crystal  case  method  remark  ΔBE(Hf 4f7/2) vs. the substrate peak [eV]  initial-state contribution to the Hf 4f7/2 core-level shift relative to the substrate peak [eV]  core-hole screening contribution to the Hf 4f7/2 BE shift relative to the substrate signal [eV]
amorphous HfO2 with 6.7 OH groups/nm²  surface Hf atom (bonded to 6 O, and to N of the adsorbate; 3.2 Å below the adsorbate-free surface's top heavy atom) beside intact adsorbed SiMe3(NMe2), coverage 0.84 per nm²  r²SCAN ΔSCF on r²SCAN+rVV10 geometries  its lab check passed, but had no case like this; one small patch, and a learned potential made the glass; less sure for a transition metal in a compound  0.28  0.26  0.02